Formula	Symmetry	Case	Functional	Remark	Defect formation enthalpy ΔH_f [eV]
Ag3O	P-31m	neutral O vacancy, 24-atom cell, O-rich	r²SCAN	-	0.8
tungsten diphosphide (WP₂)	#12	point defect Wᵢ⁰, 36-atom host supercell, P-rich regime	r²SCAN+SOC	doubtful: it includes the strain energy of another functional's geometry	5.3
La₄BiAs₂	#11	point defect Neᵢ⁰, pure-element reservoirs, 28-atom supercell	r²SCAN	-	1.1
Ba₂CuO₂F₂	#139	point defect V_Cu⁰, pure-element reservoirs, 35-atom supercell	PBEsol	-	1.1
TiPt2Ga	Pmmn	neutral Ga-on-Ti antisite, 32-atom cell, from the pure elements	optPBE-vdW	doubtful: it includes the strain energy of another functional's geometry	1.7
Sr₂IrN₂	#139	point defect V_N⁰, pure-element reservoirs, 25-atom supercell	PBEsol	-	2.8
In3NP2	P3m1	neutral N vacancy, under +0.8% of biaxial strain in the (0001) plane ({111} on the underlying cubic axes), 24-atom cell, from the pure elements	PBEsol	doubtful	0.1
TiPd₄	#87	point defect V_Ti⁰, 30-atom host supercell, Pd-rich regime	r²SCAN	-	0.8
La₃RhAl₃Ge₂	#157	point defect Al_La⁰, pure-element reservoirs, 27-atom supercell	PBEsol	-	1.9
InGaAl2N4	C2/m	neutral Ga-on-In antisite, 32-atom cell, from the pure elements	PBEsol	-	-1.1
PtZn3	Pm-3m	neutral Pt vacancy, 32-atom cell, Zn-rich	optB86b-vdW	doubtful: it includes the strain energy of another functional's geometry	0.2
Sc₆SbAs₃S₂	#2	point defect V_As⁰ (site 1 of 2), pure-element reservoirs, 36-atom supercell	PBEsol	-	3.3
Mg₂SiTe₄	#121	point defect V_Si⁰, pure-element reservoirs, 56-atom supercell	PBEsol	-	2.6
MgHgS₂	#26	point defect V_S⁰ (site 2 of 2), pure-element reservoirs, 32-atom supercell	BEEF-vdW	doubtful: it includes the strain energy of another functional's geometry	1.9
Ta₃W₁₃	#38	point defect Cᵢ⁰, 32-atom host supercell, Ta-rich regime	r²SCAN	-	1.2
SnSi₅CGe₅	#25	point defect V_Sn⁰, pure-element reservoirs, 48-atom supercell	HSE06	doubtful: it includes the strain energy of another functional's geometry	0.2
Hg3Zn2Se2Te3	Cm	neutral Hg-on-Zn antisite (next to 2 Se and 2 Te), 30-atom cell, from the pure elements	PBEsol	-	0.6
Nb₅Fe₄Si₄	#87	point defect Fe_Si⁰, pure-element reservoirs, 26-atom supercell	PBEsol	doubtful: the cells may be in different spin or electronic states, so their differences needn't come from the stated change	2.4
CaPdCuGa	#160	point defect V_Pd⁰, pure-element reservoirs, 32-atom supercell	PBEsol	-	1.5
Ga₃NAs₂	#25	point defect V_As⁰ (site 1 of 3), pure-element reservoirs, 24-atom supercell	PBEsol	-	2.1
LiVO2	I41/amd	neutral Li vacancy, 32-atom cell, from the pure elements	HSE06	doubtful: it includes the strain energy of another functional's geometry	3.5
AgBiW2O8	C2/m	neutral W vacancy (4-fold site), 24-atom cell, from the pure elements	r²SCAN	doubtful: the cell isn't fully relaxed	15.1
Mg₂Sc₂Ag₃Zn	#115	point defect Ag_Sc⁰, pure-element reservoirs, 32-atom supercell	r²SCAN+SOC	doubtful: it includes the strain energy of another functional's geometry	1.3
In4P3As	P3m1	neutral P-on-As antisite, 32-atom cell, from the pure elements	PET-MAD-S 1.6 (machine-learned potential)	-	0.0